As in place of one Co atom in the top plane of the ferromagnetic Co(0001) surface by r2SCAN+rVV10 on rescaled rev-vdW-DF2 geometries (remark: the same calculation in rev-vdW-DF2 missed its lab check on pure metals) => substitution energy (As taken from gaseous AsH3 minus 3/2 H2, Co returned to ferromagnetic solid Co) -2.16 eV, segregation energy (from the like site 4.0 Å deep, negative if this site is favored) -1.63 eV
hydrogen-terminated silicon (110) with one Si-H bond per top-layer atom, etch step (*Si)(*SiH)SiF2 + HF(g) + HF(g) → (*SiH)SiF3 + *SiH + HF(g) (HF breaking the Si-Si back bond, with a second HF as the proton's relay; once the site has reacted with 1 HF), computational cell spanning 1.25 nm² in the surface plane by HSE06-D3(BJ)//r2SCAN+rVV10 with a ωB97M-V cluster correction (remark: r2SCAN+rVV10 missed its lab check on barriers; a higher saddle may lie on the way) => activation barrier (from the adsorbed state) 1.55 eV, transition-state energy (relative to the separated reactants) 0.93 eV, reverse barrier (from an intermediate) 3.18 eV